crystal  case  functional  remark  result
the gas-phase oxidative addition Rh(hfac)(CO) + CH3OH → RhH(CH3O)(hfac)(CO)  hfac: hexafluoroacetylacetonate  ωB97M-V//ωB97X-D3(BJ)  this method missed its lab check on transition metals' reaction enthalpies  enthalpy change of the reaction at 298 K -25.7 kJ mol⁻¹; reaction Gibbs free energy (T = 100 °C, p = 1 bar) 38.6 kJ mol⁻¹; reaction Gibbs free energy (T = 200 °C, p = 1 bar) 56.2 kJ mol⁻¹; reaction Gibbs free energy (T = 300 °C, p = 1 bar) 73.7 kJ mol⁻¹; reaction Gibbs free energy (T = 400 °C, p = 1 bar) 90.9 kJ mol⁻¹
gas-phase addition Rh(Me-amd)(CO)2 + Si2H6 = Rh(Me-amd)(SiH3)2(CO)2  Me-amd: N,N'-dimethylacetamidinate  PW6B95-D3(BJ)//ωB97X-D3(BJ)  the same calculation in ωB97M-V missed its lab check on transition metals' reaction enthalpies  enthalpy change of the reaction at 298 K -53.8 kJ mol⁻¹
gas-phase insertion Al(CH3CH(CH3)O)(CH3)2 + SiHCl → Al(CH3CH(CH3)O)(SiHClCH3)(CH3)  -  CCSD(T)//ωB97X-D3(BJ)  -  enthalpy change of the reaction at 298 K -188.3 kJ mol⁻¹
gas-phase reaction Ru(chd)(CO)2 + SiH3NHSiH3 → RuH(N(SiH3)2)(chd)(CO)2  second reactant: a molecular model of an imide bridge; surface modeled: silicon nitride; chd: 1,3-cyclohexadiene  r²SCAN-D4//ωB97X-D3(BJ)  not checked against measurements; the new group bends back onto the metal, which a surface may not allow; a species has a lower, rearranged form; an atom bridges the metal and another atom in the product  enthalpy change of the reaction at 298 K -28.4 kJ mol⁻¹